DFT results

| crystal | symmetry | functional | remark | heat of formation [eV per atom] | measured |
|---|---|---|---|---|---|
| VIr2NbO8 | Imm2 | GGA-PBEsol | - | -1.77 | - |
| ordered Sn₀.₅Si₀.₅O₂ | P6₃mc | r2SCAN+rVV10 | - | -2.15 | - |
| YScAlN3 | P3m1 | GGA-PBEsol | - | -1.63 | - |
| NbSTe | P6₃mc | PBE+D3(BJ) | - | -0.78 | - |
| ordered Zr₀.₅Ti₀.₅O₂ | C2 | GGA-PBEsol | - | -3.12 | ZrTiO4 (Pbcn): formation enthalpy -2024.1 kJ/mol (298 K) |
| CHfNbSi | R3m | GGA-PBE | - | -0.58 | - |
| MoReS₃Se | P3m1 | GGA-PBE | doubtful: it includes the strain energy of another functional's geometry | -0.54 | - |
| Ca₂O₆RuTi | I4/m | GGA-PBE | - | -2.48 | - |
| CoP₄ | Immm | PET-OMat-S (machine-learned potential) | doubtful: it includes the strain energy of another functional's geometry | 0.08 | - |
| CuInO | Cmme | r²SCAN | - | -0.56 | - |
| C₃Si₂Sn | I4̄m2 | DFT-LDA | - | 0.20 | - |
| Al₂BCW₂ | Amm2 | PET-MAD-S 1.6 (machine-learned potential) | - | 0.15 | - |
| Al₂Ru | I4/mmm | PET-OMat-S (machine-learned potential) | - | -0.68 | - |
| ZnSnSe2 | P4mm | rev-vdW-DF2 | - | -0.25 | - |
| ordered CdS₀.₂₅Se₀.₂₅Te₀.₅ | Pm | PET-OMat-S (machine-learned potential) | doubtful: it includes the strain energy of another functional's geometry | -0.36 | - |
| ZnP4 | P41212 | r²SCAN | - | -0.15 | - |